{"compound": "C3 Si4 Sn3", "space_group": "Cm", "system": "neutral vacant Sn site (Va_Sn) (site 1 of 3), periodic cell with 30 atoms", "method": "DFT (r2SCAN)", "remark": "doubtful: a label or description may not fit the structure that was computed", "N(E) within ~0.4 eV of EF [states/eV per atom]": 0.140}
{"compound": "Ni1 Ru3 Sc1 Y1", "space_group": "R3m", "method": "MGGAC", "N(E) within ~0.4 eV of EF [states/eV per atom]": 0.764}